First-principles data

Within rev-vdW-DF2, the ligand-dissociation step Rh(cyclo[C(CHCH<sub>3</sub>)CHCHCHCH])* ⟶ Rh* + cyclo[C(CHCH<sub>3</sub>)CHCHCHCH]* at the Rh(111) surface is found to have a length of the breaking Rh-C bond in the transition state of 2.57 angstrom, a magnitude of the TS imaginary frequency with the slab atoms held fixed of 32 1/cm, a net adsorbate charge at the transition state from Bader analysis of -0.22 e and a ΔE<sub>ZPE</sub>‡ for the forward reaction of -0.02 eV.